Computed values

- (0001) face of wurtzite-structure ZnO after hydroxylation, carrying 5.6 OH bridges per nm², surface O atom (bonded to H and Zn, and to In of the adsorbate; 0.4 Å above the adsorbate-free surface's top heavy atom) beside the adsorbed product of the step O-H* + O-InMe2* → (O)2InMe* + CH4 (earlier: InMe3 binds at O-H and loses Me as CH4), coverage 0.92 per nm²: HSE06 ΔSCF on r2SCAN+rVV10 geometries (remark: its lab check passed, but had no case like this; the slab has an unscreened polarization field; the slab's own field lowers the top's lines by roughly 0.2 eV against the substrate's; the product may have lower forms) core-level O 1s binding energy (from the vacuum level of the adsorbate-free surface, calibrated to one measured line) 534.53 eV, core-level O 1s binding-energy shift (relative to the substrate's own line) 1.42 eV
- the aqueous cleavage of the Ti-N bond of TiF3-NHTi(OH)3 (a cluster model of the oxidised surface of a nitride of Ti) by H2O2 (keeping its O-O bond), 3 further explicit waters, etchant at 1 mol/L, a path on which the metal first binds the new group: ωB97M-V/SMD//B3LYP-D4 (remark: this method missed its lab check; the metal has fewer neighbors than in many solids, so may react far more easily than its film; the metal may hold too few waters; ωB97M-V's barriers on metals are below measured ones; forms with a further bridge, which can be much lower, were left out) Gibbs energy barrier at 25 °C (largest rise from the reactants or any minimum reached first) 31.2 kJ/mol, log10 of the Eyring rate per bond in s⁻¹ (25 °C, 1 mol/L of etchant) 7.3
- diamond-cubic germanium (Fd-3m), B–Li defect pair (B_Ge–Li_i), at the measured lattice, charge 0, C3v symmetry, local vibrational mode: the 2nd highest of 4, 2-fold degenerate: RPBE (remark: may depend on the cell's size and k-points) harmonic wavenumber 500 cm-1
- MoF5* → MoF4* + F* step on Si-terminated t-MoSi2(112) at a N(CH3)2 precoverage of 3.2 nm⁻², 1.24 nm² cell: rev-vdW-DF2 (remark: this method missed its lab check on clean surfaces' barriers; no saddle, as the path falls straight to the products; further bonds break past the saddle) energy of the proposed path's top relative to the gas-phase reactant -2.53 eV
- layered hexagonal (held flat) Al0.67Sc0.33N with Zn on 2.08% of the cation sites and Si on 2.08% of the cation sites, stress-free, one quasi-random Al30Sc16SiZnN48 cell: HSE06 on r2SCAN+rVV10 geometries (remark: this method missed its lab check) calculated band gap (counting any defect levels) 2.9 eV
- aqueous cleavage of the Si-O bond of Si(NH2)2(OH)-OSiH3 (a cluster model of silicon oxynitride) by HO2⁻ (keeping its O-O bond), 3 further explicit waters, etchant at 1 mol/L, associative path: ωB97M-V/SMD//B3LYP-D4 (remark: this method missed its lab check) Gibbs energy of the reactant complex relative to the separated reactants (25 °C) 2.6 kJ/mol, Gibbs energy of the first transition state relative to the separated reactants (Si-O forms and H transfer, 25 °C) 44.5 kJ/mol, Gibbs energy of the first intermediate relative to the separated reactants (adduct, 25 °C) 11.7 kJ/mol, Gibbs energy of the second transition state relative to the separated reactants (H transfer, 25 °C) 22.9 kJ/mol, Gibbs energy of the second intermediate relative to the separated reactants (adduct, 25 °C) -6.0 kJ/mol, Gibbs energy of the third transition state relative to the separated reactants (Si-O forms, 25 °C) 38.0 kJ/mol
- hexagonal zirconium boride (P6/mmm), single additional Mn atom, having taken the site of one B, which it pushed off: r2SCAN magnetic moment of Mn 2.01 μB, relaxation volume 23.7 Å³, shortest Mn-B distance 1.93 Å
- hydroxylated monoclinic HfO2(001), with 7.6 bridging OH per nm², reaction O-H* + O-Si(SiCl3)Cl2* → (O)2Si(SiCl3)Cl* + HCl (later ligand exchange; following O-H* + Si2Cl6 → O-Si(SiCl3)Cl2* + HCl; the grafted Si is bonded to two O and one OH of the surface; SiCl3 = trichlorosilyl), 1.06 nm² cell: HSE06-D3(BJ)//r2SCAN+rVV10 (remark: r2SCAN+rVV10 missed its lab check on barriers; the products lie above the transition state; the saddle covers only part of the step; the saddle may be that of another motion) activation barrier 1.31 eV
- Pca21-phase Hf0.5Zr0.5O2 with silicon on 6.25% of its cation sites and charge-uncompensated vacancies on 1.56% of its O sites, stress-free, one quasi-random Hf15Zr15Si2O63 cell, uniform polarization reversal with the polar and spacer layers swapping roles: r2SCAN+rVV10 (remark: this method missed its lab check; real films switch at far lower fields) intrinsic coercive field from the path's steepest slope (forward) 32.8 MV/cm, intrinsic coercive field from the path's steepest slope (backward) 14.1 MV/cm
- the reaction Ir(hfac)(CO)2(g) + 1/4 CH3OH(g) → Ir(s) + Hhfac(g) + 9/4 CO(g), Hhfac: hexafluoroacetylacetone (enol), hfac: hexafluoroacetylacetonate: ωB97M(2) with measured sublimation enthalpies (remark: the same calculation in ωB97M-V missed its lab check) reaction enthalpy at 298 K 1.49 eV
- amorphous InGaZnO4 with 6.9 OH/nm², reaction O-H* + O-WCl4* → (O)2WCl3* + HCl (later ligand exchange; following O-H* + WCl5 → O-WCl4* + HCl; the grafted W is bonded to one O and one OH of the surface), 1.16 nm² cell: r2SCAN+rVV10 (remark: charge probably enters the slab's conduction band, so it's sensitive to the k-mesh and method; may be largely strain; one patch of a glass that a learned potential made; other bonds change too; the initial surface has a lower form; the reference surface relaxed to a lower form; the starting fragment isn't quite the equation's) zero-point correction to the reaction energy (to the separated products) -0.12 eV
- SiH3CH3* on TaSi2(10-12) (Si-terminated) with 15.7 F per nm² pre-adsorbed, 1.53 nm² cell: rev-vdW-DF2 (remark: this method missed its lab check on clean surfaces; the surface itself rearranges; the layer rearranges into a lower form than its reference; the layer has a lower arrangement that the search missed; the search may have missed a lower arrangement of the layer; may include a further rebuilding of the surface) adsorption energy (negative if bound) -0.31 eV